Simulation summary

Task: estimate the DFT (PBEsol) result for a sheet of In3SeF7 (remark: doubtful).
Answer: electron affinity 4.52 eV

Task: estimate the HISS result for Co substituting for Zn in Ba2ZnO3 in C2/c (1 in 4).
Answer: calculated widest gap near the Fermi level 4.477 eV, calculated gap between filled and empty levels 4.477 eV, net spin moment of the cell 3 μB and largest spin moment on one atom 2.559 μB